monoclinic CaClI (space group C2/m), -1.5% uniaxial strain parallel to [001] / HSE06+D3 (remark: without LO-TO splitting) / highest zone-center phonon frequency 242 cm-1
tetragonal RbMg4P3 (space group P4/mmm) / GGA-PBEsol (remark: without LO-TO splitting) / highest zone-center phonon frequency 358 cm-1